r2SCAN gives YCdCu (space group I4mm) a formation energy of -0.18 eV atom⁻¹. r²SCAN+D3(BJ)-ATM predicts that CaO7Si2Zr (space group C2) (remark: doubtful: it includes the strain energy of another functional's geometry) has a formation energy of -3.38 eV atom⁻¹. AM05 predicts that KNa2ZnH5 (space group Immm) has a formation energy of -0.07 eV atom⁻¹. HSE06 predicts that ZrAuCuIn (space group F-43m) has a formation energy of -0.40 eV atom⁻¹.